Computed values

Task: estimate the RPBE result for the (001) facet of TaTeS (P2_1/m).
Answer: hydrogen adsorption energy calculated with the RPBE functional 0.61 eV, OH adsorption energy using the revised PBE functional of Hammer, Hansen and Nørskov 1.08 eV and E_ads(H) − E_ads(OH) (RPBE) -0.47 eV

Task: estimate the a hydrogen-like model (on r²SCAN+rVV10's band mass) result for calcium replacing indium in In7AlAs8 (F-43m) (remark: a hydrogen-like estimate).
Answer: acceptor level above the VBM 0.04 eV and trap depth of the deepest defect level, relative to the nearest band edge 0.04 eV

Q: What does DFT (r2SCAN) give for Cs3Sr2Cl7 (I4/mmm)?
A: The mass density is 2.99 g/cm³, the energy relative to competing phases is 13 meV atom⁻¹ and the cohesive energy E_c is 3.79 eV atom⁻¹.

Task: estimate the DFT (r2SCAN) result for Fe4Ti2O9 (P-3).
Answer: mass density 5.03 g/cm³, energy relative to competing phases 33 meV atom⁻¹ and cohesive energy E_c 5.83 eV atom⁻¹